Simulation summary

In2SeS, sheet, -2% biaxial strain in its plane
functional: SevenNet-0 (machine-learned potential)
energy relative to the unstrained cell: 6.506 meV/atom
mean in-plane stress, positive in tension: -1.600 N/m

CuSe (P42/mmc)
functional: DFT (PBE)
density: 5.462 g/cm³
mean distance to the nearest neighbour: 2.434 Å
lattice constant a: 3.706 Å
lattice constant c: 6.311 Å
mean distance from the Se site to its 4 nearest neighbours: 2.434 Å
experiment: CuSe (klockmannite, P63/mmc): density 5.99 g/cm³ (natural mineral)

TaWCrAsP2 (Cm)
functional: MACE-MPA-0 (machine-learned potential)
remark: without LO-TO splitting
highest zone-center phonon: 311 cm⁻¹

ScGaZnO4 (R3m), -3% uniaxial strain along [11-20]
functional: DFT (PBE)
hole mass (harmonic mean over directions): 2.115 m_e
energy relative to the unstrained cell: 6.190 meV/atom
uniaxial stress, positive in tension: -5.573 GPa

Cs2MnTe2 (Ibam)
functional: r2SCANh
computed band gap: 2.78 eV

Sn3PtS6Se2 (Cm), at 2 GPa
functional: GW (G0W0@PBE)
computed band gap: 1.27 eV

Mo2SSe2Te (P3m1), +0.75% biaxial strain in the (0001) plane
functional: DFT-LDA
remark: doubtful: the gap is so narrow that the bands may be inverted
electron effective mass: 0.59 electron masses

ScAlN2 (P3m1), on the lattice of InAlN2
functional: DFT (PBE)
static dielectric constant: 12.4